We ran r2SCAN+rVV10 on a 4-atom Sb cluster on bare GaAs(110) (lowest form found, unreacted with the surface) (remark: this method missed its lab check) and found that its E_b = [n E_adatom/slab − E_cluster/slab − (n − 1) E_slab]/n is 0.90 eV, its energy cost of splitting off one atom as an isolated adatom is 1.74 eV, its energy released per atom on forming the adsorbed cluster from free gas-phase atoms (positive if exothermic) is 2.81 eV and its fragmentation energy, N → 2 + 2 atoms, both fragments adsorbed is 1.89 eV.
When the reaction SiCl3* → SiCl2* + Cl* (further dissociation; following Si2Cl6 → SiCl3* + SiCl3*; the grafted Si is bonded to one O of the surface; SiCl3 = trichlorosilyl) on clean wurtzite ZnO(10-10) surface (A = 1.34 nm² per surface cell) is calculated with ωB97M-V//r2SCAN+rVV10 (remark: not checked against measurements), the reaction energy ΔE is -0.71 eV.